DFT results

Crystal	System	Theory	Remark	Bader charge transfer from defect to electrode, in electrons gained by the electrode	QTAIM atomic charge of H [e]
H on O's site in a stack of monoclinic HfO2(010) between TiN(001) electrodes with 3.7 more O per nm²	2.0 Å from the electrode's outer plane at interface 1, at a site bonded to 2 Hf + 1 Ti, 9.4×10¹³ per cm²	HSE06	one site in one model	0.57	-0.66